compound, system, method, remark, reactive adsorption energy from the gas (negative if exothermic) [eV]
"CF2 adsorbed on Si(100)-(2×1), with one NH2 and one H on each dimer, and every NH2 on the same side of the row", "coverage 0.85 per nm², reacted: CHF2 (with H from the surface, on N)", rev-vdW-DF2//r2SCAN+rVV10, not checked against measurements; other products may be lower, -2.81
"SF4/α-cristobalite SiO2(101), surface groups: 2.4 OSiMe3 nm⁻² + 2.4 OH nm⁻²", "coverage 0.61 per nm², reacted: split into CH3SF3 (with CH3 from the surface, unbound) and F (on Si), 1 S-F bond opened", r2SCAN+rVV10, not checked against measurements; one of several forms of this termination; other products may be lower, -2.50